Simulation summary

Calculations on the C_Si–Ge_Si pair in α-quartz silicon dioxide (charge -1, spin 1/2, about C1 symmetry, nucleus: O with 1 Si at 1.58 Å and 1 Ge at 1.80 Å, 1.8 Å from the atom with the most spin) with r2SCAN on HSE06 geometries (remark: this charge is never the stable one) yield a quadrupole coupling eQVzz/h of ¹⁷O of -6.15 MHz and a net spin on the atom (in its Voronoi cell) of 0.027 electrons.